First-principles data

[rev-vdW-DF2] GeSb2S2Te2 (space group R3m, no. 160), free-standing 2D crystal, layer number N = 1 (remark: doubtful): electron affinity χ = 5.02 eV
[r2SCAN+rVV10] TiO2 (titanium dioxide) (space group P3221, no. 154), (10-11)-oriented surface, thickness t = 3.9 Å: electron affinity χ = 4.73 eV [lab value: TiO2 (rutile, P42/mnm): electron affinity = 4 eV (single crystal, vacuum-reduced n-type, derived using Au work function 4.9 eV, Au Schottky barrier height)]